{"formula": "tetragonal FeAl3", "sg": "P42/mnm", "xc": "r²SCAN", "G [GPa]": 82, "elastic modulus [GPa]": 201, "observed": "FeAl3 (C2/m): Young's modulus 130 GPa"}